Simulation summary

We ran DFT-LDA on Zn+W co-substituted rocksalt AlN (cation-site fractions: 6.25% Zn, 2.08% W) (zero external stress, random alloy modelled by one Al₄₄Zn₃WN₄₈ SQS) (remark: not checked against measurements) and found that its a is 4.038 Å.
When the reaction AsH3(g) → AsH2* + H* (dissociative adsorption) at the two atoms of one dimer (bare Si and bare Si) on clean Si(001)-(2×1) surface with a nearby Sn atom in the nearest equivalent top site without a bond to the reaction site (lateral cell area of 2.36 nm²) is calculated with r²SCAN+rVV10 (remark: this method missed its lab check on barriers), the E_TS relative to separated reactants is -0.38 eV and the reverse barrier is 2.09 eV.
We ran r2SCAN meta-GGA on a Ga atom (bonded to 5 O; 2.52 Å from the defect) at interstitial H (charge +1; as a hydroxyl; nearest metals Zn at 2.5 Å, Ga at 2.5 Å, In at 2.6 Å, In at 3.4 Å and In at 3.4 Å) in amorphous form of InGaZnO₄ (remark: not checked against measurements; a learned potential made the glass; without the cell's charged background, about 0.2 eV higher per unit of positive charge; with the core hole its sign may differ) and found that its initial-state contribution to the Ga 1s binding energy shift from the average over Ga atoms in the defect-free film is 0.17 eV and its Ga 1s BE shift (initial state only, same atom, defective minus pristine) is 0.48 eV.
We ran RPBE//r²SCAN+rVV10 on the reaction PH3(g) → PH2* + H* (dissociative adsorption) at the two atoms of one dimer (bare Ge and bare Ge) on clean Si0.5Ge0.5(001)-2×1, strained to the lattice of Si (−2.0%) (2.36 nm² cell) (remark: r2SCAN+rVV10 missed its lab check on barriers; one random arrangement of the alloy; the adsorbed state is at another site) and found that its activation energy from the adsorbed state is 1.22 eV.
We ran r2SCAN meta-GGA on the Σ3 (110) twist grain boundary in CsCl-type RuAl (remark: not checked against measurements) and found that its specific grain boundary energy is 0.697 J/m2 and its interface excess volume per area is 0.14 Å.
When Hf₀.₅Zr₀.₅O₂:C (6.25 cat%) in the monoclinic P21/c phase (zero external stress, random alloy modelled by one Hf₁₅Zr₁₅C₂O₆₄ SQS) is calculated with HSE06 on r²SCAN+rVV10 geometries (remark: not checked against measurements), the energy of the highest filled state with respect to the polar Pca2_1 phase's, with the anions as the alignment reference is -0.06 eV and the CBM position referenced to the CBM of the polar Pca21 phase, using anion alignment is 0.09 eV.
We ran r²SCAN-D4/SMD//B3LYP-D4 on the aqueous cleavage of the Si-O bond of Si(OH)3-OSi(OH)3 (a cluster model of SiO2) by acid hydrolysis with H3O⁺ (3 further explicit waters, etchant at 1 mol/L, associative path) (remark: this method missed its lab check; probably too high, as the hydronium must stay beside the bond) and found that its G_rel of the reactant complex (RC) at 25 °C, with the infinitely separated reactants set to zero is 14.8 kJ mol⁻¹, its G_rel of the Si–O bond-forming, H-transfer transition state TS1 (25 °C, zero at separated reactants) is 83.6 kJ mol⁻¹, its free energy of the adduct intermediate relative to the isolated reactants at 25 °C is 79.0 kJ mol⁻¹, its ΔG(separated reactants → TS2) for Si–O bond cleavage with transfer of hydrogen at 25 °C is 80.1 kJ mol⁻¹ and its G(product complex) − G(separated reactants) at 25 °C is 38.4 kJ mol⁻¹.
We ran PBE0-D3(BJ)//ωB97X-D3(BJ) on I-atom loss on electron ionization of gaseous SnH₃I (products: SnH₃⁺ + I + 2 e⁻) (remark: not checked against measurements) and found that its 0 K thermochemical threshold energy is 10.41 eV.
We ran r²SCAN ΔSCF on r²SCAN+rVV10 geometries on an N atom (in C4H12N2Si; bonded to 2 C and Si; N-C 1.38 to 1.46 Å, N-Si 1.74 Å) of the adsorbed product of the step O-SiH(NMe2)2* + H → O-SiH(NMe2)(NMeCH2)* + H2 (earlier: SiH(NMe2)3 binds at O-H and loses NMe2 as HNMe2) on OH-terminated α-cristobalite SiO₂(101) bearing 4.9 single Si–OH groups per square nanometer (θ = 0.61 nm⁻²) (remark: not checked against measurements; the product may have lower forms) and found that its N 1s XPS chemical shift vs. gas-phase SiH[N(CH3)2]3 (N bonded to 2 C and Si) is 1.00 eV, its initial-state N 1s CLS (ref.: N bonded to 2 C and Si in gas-phase TDMAS, SiH(NMe2)3) is 1.71 eV and its final-state (screening) part of the N 1s shift (relative to N bonded to 2 C and Si in gaseous SiH(NMe2)3) is -0.71 eV.
When gaseous AlMe(CF3)⁻ (anion of: methyl(trifluoromethyl)aluminium) is calculated with ωB97M-V//ωB97X-D3(BJ), the spin degeneracy of the electronic ground state is 1.
When the Σ43 (761)[-111] symmetric tilt grain boundary in bcc Ta is calculated with r2SCAN meta-GGA (remark: not checked against measurements), the ideal work of cleavage of the bulk crystal on the GB planes is 5.42 J/m2.
When an O atom (bonded to 2 In and 1 Zn; 3.90 Å from the defect) at interstitial H (charge +1; as a hydroxyl; nearest metals Zn at 2.4 Å, Zn at 2.4 Å, In at 2.5 Å, Zn at 2.8 Å and In at 2.9 Å) in non-crystalline In–Ga–Zn oxide with [In]:[Ga]:[Zn] = 5:1:6 is calculated with r2SCAN meta-GGA (remark: not checked against measurements; a learned potential made the glass; without the cell's charged background, about 0.2 eV higher per unit of positive charge; with the core hole its sign may differ), the initial-state contribution to the O 1s binding energy shift from the average over O atoms in the defect-free film is -0.05 eV and the O 1s BE shift (initial state only, same atom, defective minus pristine) is 0.11 eV.
When the reaction MoOCl4 → MoOCl3* + Cl* at a full inhibitor layer of bis(dimethylamino)dimethylsilane (bound by SiMe2(NMe2)2 → SiC4H12N* + C2H6N*; 1.3 per nm²) on clean (110) surface of tungsten (1.48 nm² periodic slab, gas held at 10 Pa) is calculated with transition-state theory on rev-vdW-DF2//r²SCAN+rVV10 (remark: not checked against measurements; from a constrained structure, not a true saddle; with estimated vibrations), the lg of the reactive collision probability at the surface at 400 °C is 0.0.
When an O atom (bonded to 3 In and 1 Ga; 2.94 Å from the defect) at an O vacancy holding two H (charge 0; as two H on metals; the missing O was bonded to 1 In and 2 Ga; nearest metals Ga at 1.8 Å, In at 2.2 Å, Ga at 2.5 Å, Ga at 2.9 Å and Ga at 3.5 Å) in amorphous oxide of In and Ga in the atomic ratio 3:1 is calculated with r2SCAN meta-GGA (remark: not checked against measurements; a learned potential made the glass; with the core hole its sign may differ), the initial-state contribution to the O 1s binding energy shift from the average over O atoms in the defect-free film is 0.40 eV and the O 1s BE shift (initial state only, same atom, defective minus pristine) is 0.18 eV.
We ran DD-PBE0 on HSE06 geometries on a N vacancy neighboring O on the N site in β-silicon nitride (charge +1, spin 1/2, on the N site with 3 Si at a mean 1.73 Å and the N site with 3 Si at a mean 1.74 Å, about Cs symmetry, nucleus: Si with 2 N at 1.76 Å, with the most spin) (remark: this charge is never the stable one; the isotropic part lacks core polarization) and found that its ²⁹Si isotropic hyperfine coupling constant is 64.5 MHz and its ²⁹Si anisotropic hyperfine parameter b (with A∥ = a + 2b) is -31.8 MHz.
We ran HISS on one added water molecule (whole or as two hydroxyls) in amorphous Ga-Zn oxide (Ga:Zn = 1:2) (at a site beside a void where it rests at charge 0 as two hydroxyls, with O bonded to Ga at 1.92 Å, Zn at 2.13 Å, Zn at 2.16 Å, and O bonded to Ga at 1.86 Å, Zn at 2.16 Å, Fermi level at the conduction band minimum, against water vapour) (remark: a learned potential made the glass; not checked against measurements, and a related check on crystals missed; without dispersion; one site in one model) and found that its energy of formation for charge state 0 is -0.78 eV.
We ran HSE06 (partly with r²SCAN force constants) + T-matrix and Boltzmann transport on La on the B site in zinc-blende boron nitride (N_defect = 1E+20 cm-3, zero defect charge) (remark: the same calculation in r2SCAN missed its lab check; from a small supercell, whose images affect the defect strongly) and found that its phonon thermal conductivity k_ph at 300 K for a Casimir length of 20 nm is 53.7 W/m-K, its phonon thermal conductivity k_ph at 300 K for a Casimir length of 100 nm is 123 W/m-K and its phonon thermal conductivity k_ph at 300 K for a Casimir length of 1000 nm is 193 W/m-K.
When the band of the wag of CH2 bonded to C and N (mixed with the umbrella of CH3 bonded to C; 3 modes per cell) at the reacting site after the step Ge-H* + Hf(NEtMe)4 → Ge-Hf(NEtMe)3* + HNEtMe on (2×1)-reconstructed Ge(100) surface with each dimer atom capped by a single H (A_cell = 1.3 nm²) is calculated with r²SCAN+rVV10 (remark: not checked against measurements; this method's intensities are noisy on Si and Ge, and weak ones by twofold or more; the product may have lower forms), the infrared intensity per cell for polarization perpendicular to the surface is 20 km/mol.
When interstitial C next to interstitial O in 4H-SiC in P63mc (4H polytype, charge +1, Cs symmetry, local vibrational mode: the highest of 4, mainly a stretch of C-C) is calculated with PBEsol at r²SCAN's lattice, the harmonic wavenumber ν̃ is 1426 cm⁻¹.
When Li on Hf's site in monoclinic HfO2 in P21/c (net spin 2 μB at charge +1 and 1 μB at charge 0) is calculated with r2SCAN meta-GGA (remark: the same atoms are lower as another defect; one charge would lose its carrier to a band; the host also self-traps holes; such energies were too low in their lab check), the vertical optical transition energy for hole ionization at q = +1 is 0.99 eV.
We ran HSE06 hybrid DFT on a germanium dangling bond back-bonded to three germanium atoms near the interface of GeO₂ with Ge(001) (1.5 Å into the Ge from interface 2, total charge +1, reaction: Ge-H + H on an anion → bare Ge + H2) (remark: one path at one site in one model; not checked against measurements) and found that its transition-state energy E_TS referenced to an isolated neutral DB, H₂(g) and a hole at the germanium valence band edge is 0.81 eV.
When the reaction [C6H4N3]* + Ru(tmm)(CO)3 → [C6H4N3]Ru(tmm)(CO)2* + CO (Ru(tmm)(CO)3 = tricarbonyl(trimethylenemethane)ruthenium) at a full inhibitor layer of benzotriazole (bound by benzotriazole → C6H4N3* + ½ H2; 5.0 per nm²) on bare (100) face of TiN (1.78 nm² periodic slab, gas held at 10 Pa) is calculated with transition-state theory on rev-vdW-DF2//r²SCAN+rVV10 (remark: not checked against measurements; from a constrained structure, not a true saddle; other bonds change too; the final products' energy is unknown; with estimated vibrations), the log10 of the net rate per site in s⁻¹ at 150 °C, ignoring competing reactions is -73.2, the log10 of the net rate per site in s⁻¹ at 250 °C, ignoring competing reactions is -59.6 and the log10 of the net rate per site in s⁻¹ at 350 °C, ignoring competing reactions is -50.4.
We ran ωB97X-D3(BJ) on gaseous ReOF2⁻ (triplet, anion of: difluorooxorhenium) (remark: a ground state's spin is unsure) and found that its harmonic vibrational frequency of mode 1 of 6 (ascending order) is 50 cm⁻¹, its harmonic vibrational frequency of mode 2 of 6 (ascending order) is 134 cm⁻¹, its harmonic vibrational frequency of mode 3 of 6 (ascending order) is 271 cm⁻¹, its harmonic vibrational frequency of mode 4 of 6 (ascending order) is 503 cm⁻¹, its harmonic vibrational frequency of mode 5 of 6 (ascending order) is 582 cm⁻¹ and its harmonic vibrational frequency of mode 6 of 6 (ascending order) is 1003 cm⁻¹.
We ran r²SCAN+rVV10 on the reaction Ru(C6H6)(chd) → C12H13Ru* + H* (by C-H scission; Ru(C6H6)(chd) = (benzene)(1,3-cyclohexadiene)ruthenium) at a full inhibitor layer of acetylacetone (enol) (bound by Hacac → C5H7O2* + ½ H2; 2.5 per nm²) on clean (0001) surface of ruthenium (slab cell with a surface area of 1.57 nm²) (remark: an unconfirmed saddle; the inhibitors move aside, over an unknown barrier) and found that its reacting C-H distance at the transition state is 1.53 Å, its reacting H-Ru distance at the transition state is 2.24 Å and its reacting C-Ru distance at the transition state is 2.14 Å.
When MoSi2 in I4/mmm (C11b structure, in tension along [001], other stresses relaxed) is calculated with r2SCAN meta-GGA, the true tensile stress at 1% strain is 4.86 GPa, the true tensile stress at 2.5% strain is 11.4 GPa, the true tensile stress at 5% strain is 20.6 GPa and the true tensile stress at 7.5% strain is 27.4 GPa.
When Al₂Ti in Cmmm, no. 65 (0.2 at.% Ti excess, a < b) is calculated with r²SCAN + dilute-defect thermodynamics (remark: this method missed its lab check on diffusion in compounds), the c-axis effective activation energy for diffusion mediated by Al vacancies at 300 °C, E_f + E_m is 2.53 eV and the Q_eff (Al interstitial, ∥ c, 300 °C), formation plus migration is 4.32 eV.
We ran ωB97X-D3(BJ) on gaseous RhBr3 (name: rhodium tribromide) (remark: a ground state's spin is unsure) and found that its zero-point vibrational energy is 0.072 eV.
When the gas-phase dissociative ionization e⁻ + AsH2(OSiMe3) → AsH2⁺ + OSiMe3 + 2 e⁻ is calculated with CCSD(T)//ωB97X-D3(BJ) (remark: not checked against measurements), the 0 K thermochemical threshold energy is 12.85 eV.
When a free-standing Hf₀.₅Zr₀.₅O₂ slab (parent phase: monoclinic P21/c, orientation: (1̄01), cation layers: 8) (alternating planes of hafnium and zirconium, uptake of 3 H₂O per 35 Å² cell on each face) is calculated with one-shot HSE06 on r²SCAN+rVV10 orbitals and geometries (remark: not checked against measurements; sensitive to the arrangement of H; the k-mesh can miss a band edge), the bulk-referenced electron affinity (average of the two surfaces) is 1.63 eV.
We ran r²SCAN-D4/SMD//B3LYP-D4 on the Si-N cleavage reaction in the SiN_x wet etch by aqueous H₂SO₄ (model cluster Si(NHSiH₃)₂F-NHSiH₃) (associative mechanism, not the lowest pathway located, 3 additional explicit waters, preformed etchant complex at 1 mol/L) (remark: this method missed its lab check; ωB97M-V's Si-N barriers are far below those from measured etch rates) and found that its Gibbs free energy barrier at 25 °C (largest rise from the reactants or any preceding minimum) is 39.0 kJ mol⁻¹.
When lone chromium atom on a free-standing one-layer 1T-HfSe₂ membrane with one missing Se atom in the top face is calculated with HSE06+rVV10 on r²SCAN+rVV10 geometries (remark: not checked against measurements; may not be converged; assumes that the spin changes freely), the E_b(top→bottom) through the sheet, referenced to the landing site is 1.50 eV and the out-of-plane diffusion barrier across the sheet from the bottom side, from the landing site is 0.65 eV.
When a parallel-plate capacitor of wurtzite-type AlN(0001) with both Rh(111) plates grounded (8 cation layers, fcc rhodium pseudomorphic to the film, single ferroelectric domain, abrupt junctions) is calculated with PBEsol on r²SCAN+rVV10 geometries (remark: the same calculation in r2SCAN+rVV10 missed its lab check; includes any change in the interface's bonding), the electron barrier change ΔΦ_n upon polarization switching (away from the electrode minus toward it) is 0.05 eV.